Calculated properties

Mo3Al in Pm-3n, Ga migration by the vacancy mechanism, starting from Ga on Mo's site and a vacancy of Mo, whose lowest pair has Ga moved to Al's site; r²SCAN; Bader charge of Ga (in the lowest state) -0.49 e; magnetic moment of Ga (in the lowest state) 0 μB; relaxation volume (in the lowest state) -3.8 Å³; shortest Ga-Al distance (in the lowest state) 2.67 Å; shortest Ga-Mo distance (in the lowest state) 2.74 Å
zinc-blende GaAs in F-43m, no. 216, sulfur–silicon complex (S_As–Si_Ga), charge 0, atom: Ga with 1 S at 2.35 Å and 3 As at 2.43 to 2.45 Å, 2.3 Å from the defect; r²SCAN; Bader charge of Ga (ground state) 0.78 e; change in the Bader charge of Ga (from the perfect crystal) 0.11 e
α-quartz SiO2 in P3221, Ga on Si's site next to interstitial K, charge 0, atom: Ga with 4 O at 1.77 to 1.85 Å, part of the defect; r²SCAN; Bader charge of Ga (ground state) 2.01 e
NH2/H-terminated GaN(10-10) (one NH2 on each top-layer Ga, one H on each top-layer N), surface Ga atom (bonded to 3 N, and to O of the adsorbate; 1.9 Å below the adsorbate-free surface's top heavy atom) beside reacted O3 (split into H2NO (with NH2 from the slab, with no bond to the surface) and O2 (on Ga)), θ = 1.01 nm⁻²; r2SCAN on r2SCAN+rVV10 geometries (remark: other products may be lower); Bader charge of Ga (ground state) 1.68 e; Bader charge of Ga (with the core hole, counting its charge) 2.00 e